Calculated properties

[r²SCAN] cubic OTi₄Zn₂ (space group Fd3̄m, #227): energy of formation = -0.97 eV/atom
[r²SCAN] monoclinic AmKMo₂O₈ (space group C2/c, #15): energy of formation = -2.49 eV/atom
[r²SCAN+U] trigonal CaK₃Np₂O₉ (space group P3m1, #156): energy of formation = -2.70 eV/atom
[r²SCAN] orthorhombic F₁₁GdZr₂ (space group Ibam, #72): energy of formation = -4.14 eV/atom
[r²SCAN] monoclinic Pd₂Se₂Te (space group P2₁/m, #11): energy of formation = -0.23 eV/atom
[r²SCAN+rVV10] monoclinic Ge₂Na₃PaTe₆ (space group C2/m, #12): energy of formation = -0.75 eV/atom
[r²SCAN] SrY3Ir (space group P21/m): energy of formation = -0.39 eV/atom
[r²SCAN+rVV10] rhombohedral LiNa₄Pa₃Se₈ (space group R3̄m, #166): energy of formation = -1.53 eV/atom
[r²SCAN] orthorhombic HfRuSi₂ (space group Immm, #71): energy of formation = -0.78 eV/atom
[r²SCAN] rhombohedral Au₆CuZn₈ (space group R3̄, #148): energy of formation = -0.18 eV/atom
[r²SCAN] tetragonal PdRhSb (space group P4/nmm, #129): energy of formation = -0.46 eV/atom
[r²SCAN] La2IrPt (space group P21/m): energy of formation = -1.03 eV/atom
[r²SCAN] cubic Ni₂ZnZr (space group Fm3̄m, #225): energy of formation = -0.39 eV/atom
[r²SCAN] Nb2Ni3Ga (space group P63/mmc): energy of formation = -0.33 eV/atom
[r²SCAN] LaRhAu (space group P21/c): energy of formation = -0.74 eV/atom
[r²SCAN+U] TlCdUCl6 (space group P-31c): energy of formation = -1.71 eV/atom